cubic Ta7Ir in Im-3m; hybrid DFT (HSE06); ΔHf: -0.25 eV/atom
rhombohedral InGaTi5Sb7 in R3m; DFT-LDA; total magnetic moment per atom: 0.11 μB/atom
monoclinic Ti2Mo2Se3Te5 in Cm, at 8 GPa; rev-vdW-DF2; cell volume per atom: 21.0 Å^3/atom
C18H10Cl2N2O4 in P21/c, at 3 GPa; HSE06+D3(BJ); calculated E_gap: 0.00 eV
orthorhombic BaCr2O5 in Pmmn, +3% uniaxial strain along [001]; hybrid DFT (HSE06); unit-cell parameter a: 3.935 Å; unit-cell edge length b: 10.13 Å; unit-cell parameter c: 5.793 Å; density ρ: 4.621 g/cm^3; average nearest-neighbor distance: 1.852 Å; shortest O–X distance (X in the first shell): 1.664 Å
Hf2SnS5Se in P3m1, +3% biaxial strain in the (0001) plane; PET-OMat-S+D3(BJ) (machine-learned potential); cell volume per atom: 23.2 Å^3/atom
Mg2CdI6 in C2/m, at 8 GPa; HSE06+D3; calculated E_gap: 2.92 eV
orthorhombic TaP in Cmcm, +2% biaxial strain in the (001) plane; v2-sregTM; density of states within about 0.2 eV of the Fermi energy: 0.387 states/eV per atom; Fermi velocity averaged over the Fermi surface: 5.250 10⁵ m/s